## Si5C3 [Amm2], at 16 GPa
r2SCAN results
density of states within about 0.2 eV of the Fermi energy: 0.247 states/eV per atom

## MoCu2Ni [P4/mmm], using the MoRu2Ni cell parameters
SOGGA results
density of states within about 0.2 eV of the Fermi energy: 1.147 states/eV per atom
mean magnitude of the group velocity on the Fermi surface: 2.194 10⁵ m/s
near-EF spin polarization: -31.04 %
highest spin moment of any atom: 1.160 μ_B

## ScPt6In [P4/mmm]
HSE06 results
density of states within about 0.2 eV of the Fermi energy: 0.521 states/eV per atom

## BaRhAg2 [R-3m]
HSE03+SOC results
density of states within about 0.2 eV of the Fermi energy: 0.425 states/eV per atom
mean magnitude of the group velocity on the Fermi surface: 5.778 10⁵ m/s

## TaMoVCrC2 [P4mm], uniaxial strain ∥ [110]: -2%
PBEsol results
density of states within about 0.2 eV of the Fermi energy: 0.540 states/eV per atom
energy relative to the unstrained structure: 9.060 meV per atom
uniaxial stress (tension positive): -12.92 GPa

## PtCoO2 delafossite, under biaxial strain of -1.2% in the (0001) plane
vdW-DF-cx results
remark: doubtful: the average over energy may be far from the value at the Fermi level itself, and can even change the other way
density of states within about 0.2 eV of the Fermi energy: 0.240 states/eV per atom

## MgLaSn2 [P4/mmm]
SCAN results
density of states within about 0.2 eV of the Fermi energy: 0.512 states/eV per atom

## ScCdGa [P-6m2]
vdW-DF2 results
density of states within about 0.2 eV of the Fermi energy: 0.747 states/eV per atom
mean magnitude of the group velocity on the Fermi surface: 4.193 10⁵ m/s

## Mo2Sn3Ge [Fmm2]
HSEsol results
density of states within about 0.2 eV of the Fermi energy: 0.243 states/eV per atom

## Mn4Pd3Fe [P4/mmm]
r2SCAN results
density of states within about 0.2 eV of the Fermi energy: 0.466 states/eV per atom
near-EF spin polarization: -41.11 %
highest spin moment of any atom: 4.221 μ_B

## MoAs2 (molybdenum diarsenide) [C2/m], uniaxial strain ∥ [001]: +4.5%, transverse dimensions constant
r2SCAN results
density of states within about 0.2 eV of the Fermi energy: 0.286 states/eV per atom
energy relative to the unstrained structure: 26.65 meV per atom
uniaxial stress (tension positive): 10.86 GPa

## ScMnPt2 [I4/mmm]
AM05 results
density of states within about 0.2 eV of the Fermi energy: 0.522 states/eV per atom
mean magnitude of the group velocity on the Fermi surface: 4.362 10⁵ m/s
near-EF spin polarization: -47.09 %
highest spin moment of any atom: 3.799 μ_B

## HfIr2B2 [I4/mmm]
PBEsol results
density of states within about 0.2 eV of the Fermi energy: 0.256 states/eV per atom
shear modulus (VRH average): 157.5 GPa
Hill-averaged Young's modulus: 400.1 GPa
C11: 456.1 GPa
C12: 237.5 GPa
C13: 187.3 GPa

## NbW3CN3 [Amm2]
LDA results
density of states within about 0.2 eV of the Fermi energy: 0.363 states/eV per atom

## Mg4LiAg2 [R-3m], using the Mg4PdAg2 cell parameters
r2SCAN+SOC results
density of states within about 0.2 eV of the Fermi energy: 0.336 states/eV per atom

## SrMgAgSn2 [I-4m2], uniaxial strain ∥ [001]: +3%, transverse dimensions constant
AM05 results
density of states within about 0.2 eV of the Fermi energy: 0.226 states/eV per atom
energy relative to the unstrained structure: 6.569 meV per atom
uniaxial stress (tension positive): 2.526 GPa